HSE run on HgMn4S2Te3 [R3m, No. 160] (remark: not the ground state) finished: calculated VBM–CBM gap = 0.78 eV
mTASK run on cinnabar (HgS) [P3221], -0.8% biaxial strain in the (11-20) plane finished: calculated VBM–CBM gap = 2.45 eV; vs lab value: unstrained HgS (cinnabar (alpha), P3121): band gap 2.1 eV (direct)
B3LYP run on Ti2Pt2GeSi [R3m, No. 160] finished: calculated VBM–CBM gap = 2.07 eV
r²SCANh run on LaY2C3O9F3 [Amm2, No. 38] (remark: doubtful: the step to a band edge, which was taken from another method's bands, may not hold here) finished: calculated VBM–CBM gap = 6.35 eV
PBEsol+D3(BJ) run on InGaCdO4 [R3m, No. 160] finished: calculated VBM–CBM gap = 0.64 eV
HSE run on zincblende magnesium selenide, -1.5% biaxial strain parallel to (110) finished: calculated VBM–CBM gap = 3.63 eV; vs lab value: unstrained MgSe (zinc blende, F-43m): band gap 4.05 eV (300 K)
DFT-LDA run on W2IrRh [Cmmm, No. 65] finished: calculated VBM–CBM gap = 0.00 eV
HSE12 run on RhPd [P-6m2, No. 187], using the PtPd cell parameters finished: calculated VBM–CBM gap = 0.00 eV